Computed values

formula & symmetry & functional & VB1–VB2 splitting in the spin channel of the VBM [eV] \\
\hline
Fe$_{2}$TlLiCl$_{8}$ & C2/m & r2SCAN+U+rVV10 & 0.01 \\
LiCoPO$_{4}$F & P$\bar{1}$ & r2SCAN+U & 0.02 \\
Ag3CoF6 & P21/c & r2SCAN+U & 0.00 \\
HgAg$_{2}$F$_{6}$ & P$\bar{1}$ & r2SCAN+rVV10 & 0.00 \\
Mn$_{2}$AgTl$_{3}$Cl$_{8}$ & P$\bar{3}$m1 & r2SCAN+U+rVV10 & 0.18 \\
C$_{16}$H$_{17}$CuNO$_{4}$S & P$\bar{1}$ & r2SCAN+rVV10 & 0.03 \\
WLuSr$_{2}$O$_{6}$ & C2/m & r2SCAN+U & 2.18 \\
PuSc$_{3}$Rb$_{4}$Te$_{8}$ & R$\bar{3}$m & r2SCAN+rVV10 & 0.11 \\